Task: estimate the r2SCAN result for AcCoH6 (R-3m).
Answer: net magnetic moment μ 0.00 Bohr magnetons per atom